DFT results

We ran HISS on the (11-20) surface plane of trigonal PdNiAuIn<sub>2</sub> in P3m1 (6.5 Å thin film) and found that its work function Φ is 4.50 eV. When the (010) surface plane of monoclinic Sc<sub>3</sub>GeTe<sub>2</sub> in C2/c (12.0 Å thin film) is calculated with r2SCAN+SOC, the work function Φ is 3.56 eV. We ran PBEsol on a (001) film of LuVO4 (about 8 Å thick (on the ordered crystal's own axes), with Se for the outermost O) and found that its work function Φ is 4.84 eV. When the (100) surface plane of tetragonal HfCo<sub>2</sub>B<sub>2</sub> in I4/mmm (3.4 Å thin film) is calculated with r2SCAN, the work function Φ is 4.27 eV.